DFT results

NbCu [P6₃/mmc, #194] by PW91 -> formation energy 0.55 eV atom⁻¹
Bi₄PO₄I [C2/m, #12] by PBEsol -> formation energy -0.89 eV atom⁻¹